First-principles data

ilmenite-type ZnSnO3 [R-3], Co substituting for Zn, 25% Co by DFT-PBEsol -> net spin moment of the cell 3.048 μB, largest spin moment on one atom 2.542 μB
rutile GeO₂, Co substitutional on Ge (Co_Ge), 1 in 16 by r2SCAN+rVV10 -> net spin moment of the cell 3 μB, largest spin moment on one atom 2.237 μB
Y₂VO₅ [C2/c, #15], Nb substitutional on vanadium (Nb_V), 1 in 4 by DFT-r2SCAN -> net spin moment of the cell 4 μB, largest spin moment on one atom 1.463 μB
Zn3PBrI2 [Pm], neutral I vacancy (3-fold site), 28-atom cell by DFT-r2SCAN -> net spin moment of the cell 1 μB, largest spin moment on one atom 0.091 μB
Ba2F2BrI [P4mm], Te substituting for Br, 1 in 4 by DFT (LDA) -> net spin moment of the cell 1 μB
Sr6TiO8 [Fm-3m], K substituting for Sr, 1 in 12 by DD-r2SCANH (remark: doubtful) -> net spin moment of the cell 1 μB
MgCd3Se2Te2 [Amm2], Bi substituting for Se, 1 in 8 by DFT-r2SCAN -> net spin moment of the cell 1 μB, largest spin moment on one atom 0.303 μB
Sc₄GaAl₂N₇ [Cm, #8], neutral Sc vacancy (V_Sc) (site 1 of 4), 28-atom cell by HSEsol (remark: doubtful) -> net spin moment of the cell 0.250 μB, largest spin moment on one atom 0.363 μB
NaLaTl₂I₆ [R3, #146], Zn substitutional on Na (Zn_Na), 1 in 4 by DFT-r2SCAN -> net spin moment of the cell 1 μB, largest spin moment on one atom 0.305 μB
InGa₆As₆Sb [Cm, #8], neutral Ga vacancy (V_Ga) (site 3 of 6), 42-atom cell by HSEsol (remark: doubtful) -> net spin moment of the cell 1 μB, largest spin moment on one atom 0.192 μB
Li2HgBr4 [P-42m], neutral Br vacancy, 28-atom cell by DFT-r2SCAN -> net spin moment of the cell 1 μB, largest spin moment on one atom 0.323 μB
Mg₃BN₃ [P4/mmm, #123], Sb substitutional on Mg (Sb_Mg) (5-fold site), 1 in 24 by DFT-r2SCAN (remark: doubtful) -> net spin moment of the cell 0.116 μB, largest spin moment on one atom 0.003 μB
Y₃AlO₆ [Cmc2₁, #36], Cd substitutional on Al (Cd_Al), 1 in 4 by rev-vdW-DF2 -> net spin moment of the cell 1 μB, largest spin moment on one atom 0.394 μB
Sn₃O₄ [P2₁/c, #14], Mo substitutional on Sn (Mo_Sn) (3-fold site), 1 in 12 by rVV10 -> net spin moment of the cell 2 μB, largest spin moment on one atom 1.086 μB
CaTiGeO₅ [C2/c, #15], Bi substitutional on Ge (Bi_Ge), 1 in 4 by vdW-DF-C09 -> net spin moment of the cell 1 μB, largest spin moment on one atom 0.260 μB
ScZr₂In₃ [Cmmm, #65], Ti substitutional on Sc (Ti_Sc), 1 in 6 by DFT-PBEsol (remark: doubtful) -> net spin moment of the cell 0.114 μB
KNaWO₂F₄ [P4/nmm, #129], N substitutional on O (N_O) (site 1 of 2), 25% N by r2SCAN+SOC -> net spin moment of the cell 0.992 μB, largest spin moment on one atom 0.492 μB, largest orbital moment on one atom, in size 0.003 μB
Pb₃CdSeTe₃ [Pmmm, #47], neutral Pb on the Te site (Pb_Te) (site 1 of 2), 32-atom cell by B1WC (remark: doubtful) -> net spin moment of the cell 2 μB
clinopyroxene MgGeO₃ [C2/c, #15], B substitutional on Ge (B_Ge), 25% B by DFT-PBEsol -> net spin moment of the cell 1 μB, largest spin moment on one atom 0.466 μB
CoFeNiO₄ [Imma, #74], Pd substitutional on Ni (Pd_Ni), 1 in 4 by DFT-HSE06 (remark: doubtful) -> net spin moment of the cell 12 μB, largest spin moment on one atom 4.044 μB
Ba₃CrO₅ [I4/mcm, #140], neutral O vacancy (V_O) (next to 6 Ba), 36-atom cell by EV93 -> net spin moment of the cell 10.01 μB, largest spin moment on one atom 1.944 μB
Ag₂MnSnS₄ [I4̄, #82], Ga substitutional on Sn (Ga_Sn), 1 in 4 by r2SCAN+rVV10 (remark: doubtful) -> net spin moment of the cell 0.000 μB, largest spin moment on one atom 4.191 μB
Sc₄In₂AlN₇ [Cm, #8], neutral In vacancy (V_In) (site 2 of 2), 42-atom cell by optPBE-vdW (remark: doubtful: the moment doesn't fit the electron count, so bands are partly filled on this k-mesh) -> net spin moment of the cell 1.853 μB, largest spin moment on one atom 0.268 μB
Ba₄B₂N₄O [Cmce, #64], Ge substitutional on B (Ge_B), 1 in 8 by DFT-PBEsol -> net spin moment of the cell 1 μB, largest spin moment on one atom 0.217 μB